monoclinic ZrO2 (P21/c), N on O's site next to Ti on Zr's site, charge +3, at a 3-fold site of O, C1 symmetry; r2SCAN; average distance between the defect N atom and 2 neighboring O atoms: 1.442 Å; total magnetic moment (spin contribution): 0 μ_B
ferroelectric orthorhombic HfO2, nitrogen atom occupying an oxygen lattice site (NO), charge state +3, 3-fold coordinated O site, C1 symmetry; RPBE at r2SCAN's lattice; average distance between the defect N atom and 2 neighboring O atoms: 1.464 Å